DFT results

At the r²SCAN+rVV10 level, F-containing a-Al2O3 with 5.4 HF/nm² adsorbed (rearranged structure) (1.11 nm² surface cell) (remark: a rebuilt layer, which a real surface needn't reach; one patch of a glass that a learned potential made) shows a change in vacuum level on surface modification, aligned to the potential in the slab interior of -1.07 eV. At the RPBE//r²SCAN+rVV10 level, HBr-adsorbed GaN(10-10) (surface density 1.0 HBr nm⁻², no preadsorbed species) (0.99 nm² surface cell) shows a change in vacuum level on surface modification, aligned to the potential in the slab interior of 0.45 eV.